First-principles data

Au (gold) (Fm-3m), substitutional Co dopant (CoAu) by optB86b-vdW on r2SCAN geometries (remark: not checked against measurements) -> solution energy of Co relative to bulk Co 0.89 eV
NiSi2 (nickel disilicide) (Fm-3m), Be-for-Si substitution (BeSi) by r²SCAN (remark: not checked against measurements) -> dissolution energy of Be with elemental bulk Be and Si as reference states -0.78 eV
HfB2 (hafnium diboride) (P6/mmm), Al-for-Hf substitution (AlHf) by RPBE on r2SCAN geometries (remark: not checked against measurements; may not be converged with the cell's size) -> dissolution energy of Al with elemental bulk Al and Hf as reference states 3.39 eV
Ta5N6 (P63/mcm), Ru interstitial defect (Ru_i) by optB86b-vdW on r2SCAN geometries (remark: not checked against measurements) -> solution energy of Ru relative to bulk Ru 4.07 eV
amorphous MgSiO3 with one added Mo atom, charge +4, Fermi level at the gap centre, ⟨lowest-energy site⟩ averaged over the simulation cells by HSE06 on r2SCAN geometries (remark: not checked against measurements; a learned potential made the glass) -> dissolution energy with respect to a free Mo atom -1.64 eV
amorphous Ru37Ta37N26 with one added Pd atom, largest-void insertion with ionic relaxation, mean of the per-site values by r²SCAN (remark: not checked against measurements; a learned potential made the glass) -> solution energy relative to bulk Pd 0.86 eV
ScAl (Pm-3m), Sb-for-Al substitution (SbAl), chemical-potential range limited by precipitation of the pure elements or by vacancies forming spontaneously, without other compounds as competing phases by optB86b-vdW on r2SCAN geometries (remark: not checked against measurements) -> dissolution energy of Sb from bulk Sb (Sc-rich) -0.72 eV, dissolution energy of Sb from bulk Sb (Al-rich) 0.23 eV
Mo2C (dimolybdenum carbide) (Pbcn), Cl trapped at a vacancy of C, C vacancy creation plus Cl insertion beside 6 Mo, chemical potentials set by Cl2 gas and pure carbon by r²SCAN (remark: not checked against measurements) -> solution energy without ZPE correction 4.43 eV, ZPE-corrected solution energy 4.48 eV
Ti2AlC (P63/mmc), Li-for-Ti substitution (LiTi) by RPBE on r2SCAN geometries (remark: not checked against measurements; a structure wasn't relaxed in its final electronic state) -> dissolution energy of Li with elemental bulk Li and Ti as reference states 2.82 eV
Ni2Al3 (P-3m1), S trapped at a vacancy of Al, the lowest of the inequivalent Al sites, S next to 5 Ni and 6 Al, including the vacancy's formation, S taken from S2 gas, removed Al referred to the pure element by r2SCAN+rVV10 on rescaled r2SCAN geometries (remark: not checked against measurements) -> solution energy without ZPE correction 0.77 eV, energy of solution corrected for zero-point vibrations using r2SCAN frequencies 0.78 eV
NbN (niobium nitride) (P-6m2), Re-for-Nb substitution (ReNb) by PBEsol on r2SCAN geometries (remark: not checked against measurements) -> dissolution energy of Re with elemental bulk Re and Nb as reference states 2.71 eV
Al3Sc (scandium trialuminide) (Pm-3m), Be-for-Al substitution (BeAl) by RPBE on r2SCAN geometries (remark: not checked against measurements) -> dissolution energy of Be with elemental bulk Be and Al as reference states 0.68 eV
hexagonal Ti (P63/mmc, No. 194), substitutional K dopant by r²SCAN (remark: not checked against measurements) -> solution energy of K relative to bulk K 4.72 eV
TiTaN2 (I41/amd), F interstitial defect (F_i), ground-state site, F source: HF, by-product: H2 by r2SCAN+rVV10 on rescaled r2SCAN geometries (remark: not checked against measurements; the real crystal is probably full of vacancies, unlike this ideal one) -> solution energy without ZPE correction 3.96 eV, energy of solution corrected for zero-point vibrations using r2SCAN frequencies 3.92 eV
TaSi2 (tantalum disilicide) (P6222), K-for-Si substitution (KSi), chemical-potential range limited by precipitation of the pure elements or by vacancies forming spontaneously, without other compounds as competing phases by r²SCAN (remark: not checked against measurements) -> dissolution energy of K from bulk K (Ta-rich) 6.04 eV, dissolution energy of K from bulk K (Si-rich) 6.73 eV
Nb (Im-3m), Sc on Nb's site by RPBE on r2SCAN geometries (remark: not checked against measurements) -> solution energy of Sc relative to bulk Sc 0.61 eV
Ta2C (P-3m1), Nb on Ta's site, rich limits set by the pure elements or spontaneous vacancies, ignoring other compounds by RPBE on r2SCAN geometries (remark: not checked against measurements) -> dissolution energy of Nb from bulk Nb (Ta-rich) 0.15 eV, dissolution energy of Nb from bulk Nb (C-rich) -0.84 eV
Ti3SiC2 (titanium silicon carbide) (P63/mmc), Mn-for-Ti substitution (MnTi), most favorable crystallographically distinct site by r²SCAN (remark: not checked against measurements) -> dissolution energy of Mn with elemental bulk Mn and Ti as reference states 1.88 eV
V2N (divanadium nitride) (P-31m), K-for-vanadium substitution (K_V), chemical-potential range limited by precipitation of the pure elements or by vacancies forming spontaneously, without other compounds as competing phases by PBEsol on r2SCAN geometries (remark: not checked against measurements) -> dissolution energy of K from bulk K (V-rich) 7.15 eV, dissolution energy of K from bulk K (N-rich) 5.46 eV
Ta4N5 (I4/m), Li-for-Ta substitution (LiTa), chemical-potential range limited by precipitation of the pure elements or by vacancies forming spontaneously, without other compounds as competing phases by RPBE on r2SCAN geometries (remark: not checked against measurements) -> dissolution energy of Li from bulk Li (Ta-rich) 0.06 eV, dissolution energy of Li from bulk Li (N-rich) -1.71 eV
amorphous HfO2 with one added Ag atom, charge -1, Fermi level at the gap centre, ⟨lowest-energy site⟩ averaged over the simulation cells by DD-PBE0 on r2SCAN geometries (remark: not checked against measurements; a learned potential made the glass; an electronic state is unsure; the glass settled further in some cells) -> dissolution energy with respect to a free Ag atom 1.27 eV
Ni2Si (dinickel silicide) (Pnma), Rh-for-Ni substitution (RhNi), lowest-energy inequivalent site, rich limits bounded by the elemental phases or spontaneous vacancy formation, competing compounds not considered by RPBE on r2SCAN geometries (remark: not checked against measurements) -> dissolution energy of Rh from bulk Rh (Ni-rich) -0.39 eV, dissolution energy of Rh from bulk Rh (Si-rich) -1.16 eV
Ta4N3 (I4/mmm), Mn on Ta's site, vacancy-ordered rock-salt structure, the lowest of the inequivalent sites by RPBE on r2SCAN geometries (remark: not checked against measurements) -> dissolution energy of Mn with elemental bulk Mn and Ta as reference states 0.92 eV
non-crystalline GeO2, one HF molecule, at the minimum-energy site of one simulation cell, centre 2.43 Å from the closest atom of the guest-free glass, closest contact H···O = 1.50 Å by r2SCAN on r2SCAN+rVV10 geometries (remark: not checked against measurements; a learned potential made the glass) -> gas insertion energy E_ins (w.r.t. the free gas, negative for binding) -0.51 eV